* MoSCl3 (space group P-1), Se substituting for Cl (site 2 of 3), 1 in 24: r2SCAN+D3(BJ) net spin magnetic moment per cell 7 μB, maximum spin magnetic moment on a single atom 0.777 μB
* LiNbO3-type MgTiO$_{3}$, In substituting for Ti, 1 in 8: GGA-PBEsol net spin magnetic moment per cell 0.999 μB, maximum spin magnetic moment on a single atom 0.111 μB